Calculations on intermetallic Ta2W3Ga in Cmmm with PBEsol yield an atomic volume of 16.1 Å³ per atom.
With PBEsol, we obtain for intermetallic Be8ZrTa3 in Fmmm an atomic volume of 11.7 Å³ per atom.